| crystal | case | theory | remark | result |
|---|---|---|---|---|
| N DB with three Ga back bonds near the Si3N4/GaN interfaces on the polar faces | d = 1.0 Å into GaN, interface 2: N-polar GaN(000-1)/Si3N4 | hybrid DFT (HSE06) | one site in one model; this method failed its lab check on Si and SiC | Et − Ev (0/-1), GaN 1.38 eV; energy from the 0/-1 defect transition level up to the GaN CBM 1.83 eV; E(0/-1) − EV, with EV of amorphous Si3N4 1.10 eV; conduction band minimum of amorphous Si3N4 minus the (0/-1) charge transition level 3.35 eV |
| N vacancy near the interface of SiO2 deposited on the polar faces of GaN | d = 1.3 Å into GaN, interface 1: Ga-polar GaN(0001)/SiO2 | DFT (r2SCAN) | one site in one model; one charge is only metastable; the same calculation in HSE06 missed its lab check | Et − Ev (-2/-3), GaN 3.56 eV |